Calculated properties

- tin(II) monofluorophosphate (SnPO$_3$F) (P2$_1$/c), at T = 300 K: r²SCAN+rVV10 phonon frequency at which cumulative κ$_{lat}$ reaches 50% of the total 41 cm⁻¹, phonon frequency at which cumulative κ$_{lat}$ reaches 90% of the total 229 cm⁻¹